DFT results

compound  space group  system  functional  result
CsAgZnSe2  Cmme  on the lattice of CsAuZnSe2  DFT (r2SCAN)  average nearest-neighbor distance ⟨dNN⟩ 2.723 Å; average nearest-neighbor distance at the 2-coordinate Ag site 2.477 Å
ScHf₂Fe₉  R3̄m  +4.5% biaxial strain parallel to (0001), zero out-of-plane strain  DFT (PBEsol)  average nearest-neighbor distance ⟨dNN⟩ 2.529 Å; d_min(Hf–first shell) 2.846 Å; maximum first-shell bond length around hafnium 3.322 Å
Mg2AuInS4  I-42m  +3% biaxial strain in the (001) plane, other dimensions held  hybrid DFT (HSE06)  average nearest-neighbor distance ⟨dNN⟩ 2.514 Å; d_min(In–first shell) 2.501 Å; maximum first-shell bond length around indium 2.501 Å
Ta₆CrMo₅  Immm  +3% biaxial strain parallel to (010), zero out-of-plane strain  DFT (r2SCAN)  average nearest-neighbor distance ⟨dNN⟩ 2.806 Å; d_min(Cr–first shell) 2.801 Å; maximum first-shell bond length around chromium 2.811 Å
MnNi₆Ga  P4/mmm  -2.4% strain along the [001] axis, no transverse cell relaxation  DFT (PBEsol)  average nearest-neighbor distance ⟨dNN⟩ 2.448 Å; d_min(Ni–first shell) 2.444 Å; maximum first-shell bond length around nickel 2.493 Å
Y2NiO4  I4/mmm  on the lattice of La2NiO4  hybrid DFT (HSE06)  average nearest-neighbor distance ⟨dNN⟩ 2.097 Å; average nearest-neighbor distance at the 9-coordinate Y site 2.641 Å
Zr₆Ge₂N  P3̄1m  +2% biaxial strain parallel to (112̄0), zero out-of-plane strain  DFT (r2SCAN)  average nearest-neighbor distance ⟨dNN⟩ 2.426 Å; d_min(N–first shell) 2.362 Å; maximum first-shell bond length around nitrogen 2.362 Å
germanium antimonide (GeSb)  R3m  in the unit cell of SiSb  r2SCAN+rVV10  average nearest-neighbor distance ⟨dNN⟩ 2.532 Å; average nearest-neighbor distance at the 4-coordinate Ge site 2.578 Å
Hf₄Nb₄Mo  I4/mmm  +2.4% strain along the [100] axis, no transverse cell relaxation  DFT (r2SCAN)  average nearest-neighbor distance ⟨dNN⟩ 2.820 Å; d_min(Mo–first shell) 2.832 Å; maximum first-shell bond length around molybdenum 2.832 Å
SrAg2Pb2  P4/nmm  on the lattice of SrAg2Sn2  DFT (r2SCAN)  average nearest-neighbor distance ⟨dNN⟩ 2.910 Å; mean first-shell distance at the Pb site 2.808 Å
CoCd  P6/mmm  spins 120° order  DFT (PBEsol)  average nearest-neighbor distance ⟨dNN⟩ 2.585 Å
Ni₃Co₇  C2/m  in the unit cell of Ni₃Cu₇  DFT (r2SCAN)  average nearest-neighbor distance ⟨dNN⟩ 2.490 Å; average nearest-neighbor distance at the 12-coordinate Co site 2.505 Å